First-principles data

We ran r2SCAN on HSE06 geometries on O on As's site next to Si on Ga's site in zinc-blende GaAs (space group F-43m) (charge +1, spin 1/2, about C1 symmetry) (remark: this charge is never the stable one) and found that its total arsenic spin population is 0.29 electrons, its total gallium spin population is 0.62 electrons, its total oxygen spin population is 0.07 electrons and its total silicon spin population is 0.01 electrons.
When the B_C–As_Si pair in 4H-carborundum (space group P63mc, #186) (4H polytype, charge +1, spin 1/2, on the quasi-cubic site of C and the quasi-cubic site of Si, about C1 symmetry) is calculated with r2SCAN on HSE06 geometries (remark: probably depends on the cell's size), the total arsenic spin population is 0.00 electrons, the total boron spin population is 0.25 electrons, the total carbon spin population is 0.63 electrons and the total silicon spin population is 0.13 electrons.